Simulation summary

When tetragonal Ag2NiPt in P4mm is calculated with r²SCAN, the resistivity times mean free path along worst axis is 29.1 ×10⁻¹⁶ Ω m².
We ran r2SCAN+U on monoclinic Cl8Na2Ti3 in C2/m and found that its effective density of valence states at 300 K is 5.3e+20 per cm³, its distance to the next valence band of its spin is 0.03 eV and its distance to the valence top of the other spin is 0.09 eV.
We ran r²SCAN on fergusonite LaNbO4 in C2/c and found that its electron density of states mass is 3.2 m_e, its effective density of conduction states at 300 K is 1.4e+20 per cm³, its distance to the next conduction band is 0.00 eV, its hole mass is 2.2 m_e, its hole density of states mass is 4.7 m_e and its effective density of valence states at 300 K is 2.6e+20 per cm³.
When triclinic C16H18Cs2N4O12V2 in P-1 is calculated with r2SCAN+rVV10, the hole density of states mass is 6.9 m_e, the effective density of valence states at 300 K is 4.6e+20 per cm³ and the distance to the next valence band is 0.12 eV.
We ran r2SCAN+rVV10 on trigonal GeI2Pr2 in P-3m1 and found that its formation energy is -1.44 eV per atom.
We ran r²SCAN on orthorhombic Ca2O5RhZn in Cmc21 and found that its states at the Fermi level per eV per atom of its element (Ca 3d) is 0.010, its states at the Fermi level per eV per atom of its element (Zn 3d) is 0.039, its states at the Fermi level per eV per atom of its element (Rh 4d) is 0.69 and its states at the Fermi level per eV per atom of its element (O 2p) is 0.13.
When Rb2ZrSi3O9 in P63/m is calculated with r2SCAN + spin-orbit coupling, the valence spin splitting is 0.00 meV, the valence spin splitting coefficient α is 0.00 eV Å, the conduction spin splitting is 0.00 meV and the conduction spin splitting coefficient α is 0.00 eV Å.
When monoclinic Ag2CeCl8Na in P2/m is calculated with r2SCAN+rVV10, the band centre from the valence band top (filled shells, Cl 3p) is -2.51 eV.
We ran r²SCAN on NaSr3OsO6 in R-3c and found that its electrons per atom (filled shells, Os 5d) is 5.3, its band centre from the valence band top (filled shells, Os 5d) is -4.22 eV, its electrons per atom (filled shells, O 2p) is 5.2 and its band centre from the valence band top (filled shells, O 2p) is -3.02 eV.
When trigonal Cl6InKV in P-31c is calculated with r2SCAN+U+rVV10, the largest spin moment within a sphere is 2.47 μB.
We ran r2SCAN+rVV10 on orthorhombic Ba3InP3 in Pnma and found that its bulk over shear modulus is 1.73, its longitudinal sound speed is 3.75 km/s, its transverse sound speed is 2.14 km/s, its mean sound speed is 2.38 km/s, its Debye temperature is 225 K and its minimum lattice thermal conductivity is 0.45 W/(m K).
When monoclinic LaNO5Pb in Cm is calculated with r2SCAN+rVV10, the nearest neighbours (N–O) is 1.24 Å, the nearest neighbours (La–O) is 2.28 Å and the nearest neighbours (Pb–O) is 2.34 Å.
We ran r²SCAN on Ca2LaZn6 in P6/mmm and found that its resistivity times mean free path along worst axis is 17.2 ×10⁻¹⁶ Ω m².
When Rb2HgTe in Fm-3m is calculated with r2SCAN+rVV10, the nearest neighbours (Rb–Hg) is 3.68 Å and the nearest neighbours (Rb–Te) is 3.68 Å.
When orthorhombic Au2K8OSe in Cmmm is calculated with r²SCAN, the electrons per atom (filled shells, Se 4p) is 5.3 and the band centre from the Fermi level (filled shells, Se 4p) is -2.23 eV.
We ran r²SCAN on rhombohedral Na5Sn2 in R-3m and found that its volume is 26.9 Å³ per atom.
We ran r2SCAN+rVV10 on C20H14OS in P21/m and found that its mean electron effective mass is 11.00 electron masses.
When Hf3Ti2Pt3 in P63/mcm is calculated with r²SCAN, the states at the Fermi level is 0.66 per eV per atom.
When Fe2Ni6Ge in C2/m is calculated with r²SCAN, the volume is 11.2 Å³ per atom.
We ran r²SCAN on SrMgAu4Sn2 in R-3m and found that its nearest neighbours (Au–Sn) is 2.78 Å, its nearest neighbours (Mg–Au) is 2.78 Å and its nearest neighbours (Sr–Au) is 3.31 Å.
When monoclinic K2O4Rb2Ru in C2/m is calculated with r2SCAN shifted to the HSE06 gap, the calculated onset above band gap is 0.03 eV, the onset of direct absorption at 10 per μm is 2.87 eV, the direct absorption at 589 nm is 0.00 per μm and the efficiency of an ideal solar cell 0.5 μm thick by direct absorption is 6.5 %.
We ran r²SCAN on orthorhombic CuYZn2 in Cmcm and found that its resistivity times mean free path along worst axis is 17.7 ×10⁻¹⁶ Ω m².
We ran r²SCAN on Li3RuCl8 in C222 and found that its mean spins with what they induce (Ru) is 3 μB.
When triclinic C14H13AuCl2N4O2 in P-1 is calculated with r2SCAN+rVV10, the energy above hull is 269 meV/atom, the cohesive energy is 4.88 eV/atom, the density is 2.42 g/cm³ and the formation energy with spin-orbit coupling is -0.175 eV/atom.
When triclinic F2O7Te2V2 in P-1 is calculated with r2SCAN+U+rVV10, the bulk modulus is 51 GPa.
When orthorhombic NiSn2Sr in Pnma is calculated with r²SCAN, the resistivity times mean free path along worst axis is 40.3 ×10⁻¹⁶ Ω m².
We ran r²SCAN on La2Rh2Zn in P4/mbm and found that its permittivity at 633 nm (ε1) is 1.2 and its permittivity at 633 nm (ε2) is 23.
When tetragonal CoNi12V3 in P4/mmm is calculated with r²SCAN, the magnetisation is 0.11 T and the spin polarisation at Fermi level is -84 %.
We ran r2SCAN+rVV10 on HoYNBr3 in C2/m and found that its volume is 25.2 Å³ per atom.
We ran r2SCAN+rVV10 shifted to the HSE06 gap on triclinic C9H12CuN2O7 in P-1 and found that its refractive index at 589 nm (at 41° from b) is 1.46, its refractive index at 589 nm (at 51° from b) is 1.74 and its refractive index at 589 nm (at 49° from a) is 1.79.
We ran r2SCAN+rVV10 on monoclinic AsCl3F6 in P21/c and found that its electrons per atom (filled shells, As 4s) is 0.6, its band centre from the valence band top (filled shells, As 4s) is -9.60 eV, its electrons per atom (filled shells, As 4p) is 0.9, its band centre from the valence band top (filled shells, As 4p) is -5.75 eV, its electrons per atom (filled shells, Cl 3p) is 4.5 and its band centre from the valence band top (filled shells, Cl 3p) is -2.84 eV.
When rhombohedral AuCuSbTe in R-3m is calculated with r²SCAN, the electrons per atom (filled shells, Cu 3d) is 9.7, the band centre from the Fermi level (filled shells, Cu 3d) is -2.80 eV, the electrons per atom (filled shells, Au 5d) is 9.6, the band centre from the Fermi level (filled shells, Au 5d) is -4.97 eV, the electrons per atom (filled shells, Sb 5s) is 1.9 and the band centre from the Fermi level (filled shells, Sb 5s) is -9.12 eV.